Simulation summary

* trigonal InGaNAs (P3m1): DFT-PBEsol theoretical gap between filled and empty levels 0.000 eV
* rhombohedral KBe$_2$BO$_3$F$_2$ (R32), neutral vacancy on the Be sublattice ($\mathrm{V_{Be}}$), calculated in a cell of 36 atoms: HSE06@PBE theoretical gap between filled and empty levels 4.082 eV
* rhombohedral Ru$_4$Ge$_3$Si (R3), neutral vacancy on the Si sublattice ($\mathrm{V_{Si}}$), calculated in a cell of 32 atoms: DFT-PBE theoretical gap between filled and empty levels 0.000 eV
* rhombohedral In$_2$Ga$_3$As$_5$ (R3m), substitutional Si impurity at the As site ($\mathrm{Si_{As}}$) (site 3 of 5), 6.67% Si doping: DFT-r2SCAN theoretical gap between filled and empty levels 0.000 eV
* monoclinic Sn$_2$GeSi$_7$ (Cm), substitutional B impurity at the Si site ($\mathrm{B_{Si}}$) (site 4 of 7), 14.3% B doping: DFT (LDA) theoretical gap between filled and empty levels 0.000 eV
* InGaAl2N4 (P-42m, tetragonal), neutral antisite N on the Al sublattice (N_Al), periodic cell with 32 atoms: DFT-PBE (remark: doubtful) theoretical gap between filled and empty levels 0.562 eV
* epsilon-gallium monoselenide, substitutional Ge impurity at the Ga site ($\mathrm{Ge_{Ga}}$) (site 1 of 2), 25% Ge doping: PBEsol+D3 theoretical gap between filled and empty levels 0.000 eV
* orthorhombic HfSnO$_4$ (Pmma), substitutional N impurity at the O site ($\mathrm{N_{O}}$) (next to 1 Hf and 1 Sn), 6.25% N doping: DFT (LDA) theoretical gap between filled and empty levels 0.270 eV
* hexagonal WMoS$_2$Te$_2$ (P-6m2): HSEsol theoretical gap between filled and empty levels 0.135 eV
* trigonal Mo$_4$SSe$_7$ (P3m1), substitutional Sb impurity at the Mo site ($\mathrm{Sb_{Mo}}$) (site 1 of 4), 8.33% Sb doping: r²SCAN+D3(BJ) theoretical gap between filled and empty levels 0.000 eV
* tetragonal argentous oxide (P4$_2$/nnm), substitutional N impurity at the O site ($\mathrm{N_{O}}$), 12.5% N doping, -0.8% biaxial strain in the (001) plane: DFT-PBEsol theoretical gap between filled and empty levels 0.000 eV
* monoclinic HfMoAs$_4$ (Cm): DFT (LDA) theoretical gap between filled and empty levels 0.046 eV
* trigonal Hg$_3$Zn$_3$S$_4$Se$_2$ (P3m1), substitutional Cl impurity at the Se site ($\mathrm{Cl_{Se}}$) (next to 4 Hg), 1-in-6 replacement: DFT-PBEsol theoretical gap between filled and empty levels 0.000 eV
* K3SbSe4 (R3c), As substituting for Sb, 1 in 4: HSE06@PBE theoretical gap between filled and empty levels 2.229 eV
* LuTlSe2 (R-3m), neutral Se vacancy, 28-atom cell: PBE0 theoretical gap between filled and empty levels 1.398 eV
* triclinic SnSi$_3$Ge$_4$ (P1), neutral Si on the Ge site ($\mathrm{Si_{Ge}}$) (site 6 of 8), calculated in a cell of 32 atoms: rev-vdW-DF2 theoretical gap between filled and empty levels 0.000 eV
* triclinic BiSb$_3$Se$_3$Te$_3$ (P1), neutral vacancy on the Sb sublattice ($\mathrm{V_{Sb}}$) (next to 4 Se and 2 Te), calculated in a cell of 30 atoms: DFT (LDA) theoretical gap between filled and empty levels 0.000 eV
* In3P2As (Cm), Ru substituting for In (site 4 of 6), 16.7% Ru: DFT (LDA) theoretical gap between filled and empty levels 0.000 eV
* monoclinic Ta$_2$As$_3$P (Cm), neutral interstitial N ($\mathrm{N_{i}}$), calculated in a cell of 36 atoms: DFT-PBEsol theoretical gap between filled and empty levels 0.000 eV
* trigonal In$_2$GaAlSb$_4$ (P3m1), ε$_{biaxial}$ = -2.4%, strain plane (0001) in the ordered-cell basis: DFT-r2SCAN theoretical gap between filled and empty levels 0.127 eV
* antifluorite dimagnesium germanide (Fm-3m), neutral interstitial B ($\mathrm{B_{i}}$), calculated in a cell of 24 atoms: DFT-PBEsol theoretical gap between filled and empty levels 0.000 eV
* trigonal In$_3$GaTe$_2$Se$_2$ (P3m1): PBE+D3(BJ) theoretical gap between filled and empty levels 0.095 eV
* 4H-germanium (P6$_3$/mmc), substitutional P atom ($\mathrm{P_{Ge}}$) (site 1 of 2), 12.5% P doping: MS2 theoretical gap between filled and empty levels 0.000 eV
* trigonal In$_2$AlP$_2$As (P3m1), substitutional Ge impurity at the As site ($\mathrm{Ge_{As}}$), 1-in-4 replacement: r²SCANh theoretical gap between filled and empty levels 0.000 eV
* monoclinic B$_3$Al$_4$NAs$_6$ (Cm): DFT (LDA) theoretical gap between filled and empty levels 0.000 eV
* rhombohedral Ga$_3$Al$_2$N$_5$ (R3m), neutral vacancy on the Al sublattice ($\mathrm{V_{Al}}$) (site 2 of 2), calculated in a cell of 40 atoms: HSEsol theoretical gap between filled and empty levels 1.245 eV, net spin moment of the cell 3 μB, largest spin moment on one atom 0.561 μB
* tetragonal potassium tetrafluoroaurate(III) (I4/mcm), substitutional Cl impurity at the F site ($\mathrm{Cl_{F}}$), 1-in-16 replacement: HSE06@PBE theoretical gap between filled and empty levels 3.825 eV
* orthorhombic TaNbP$_2$ (Imm2), neutral Ta on the Nb site ($\mathrm{Ta_{Nb}}$), 36-atom simulation cell, -2% equibiaxial strain parallel to (001), a {001} plane of the underlying tetragonal lattice: DFT-PBE theoretical gap between filled and empty levels 0.000 eV
* monoclinic GaAl$_5$Sb$_6$ (Pm), neutral Ga on the Sb site ($\mathrm{Ga_{Sb}}$) (site 3 of 6), calculated in a cell of 24 atoms: DFT-PBEsol theoretical gap between filled and empty levels 0.000 eV
* trigonal Tl$_2$Ga$_2$Se$_3$Te (P3m1): DFT (LDA) theoretical gap between filled and empty levels 0.000 eV
* double perovskite Ba2ScNbO6 (Fm-3m), Ti substituting for Nb, 14.3% Ti: DFT-PBEsol theoretical gap between filled and empty levels 0.000 eV
* monoclinic BST 50/50 (Cm), substitutional N impurity at the O site ($\mathrm{N_{O}}$) (site 4 of 4), 16.7% N doping: DFT-HSE06 theoretical gap between filled and empty levels 0.000 eV, net spin moment of the cell 1 μB, largest spin moment on one atom 0.578 μB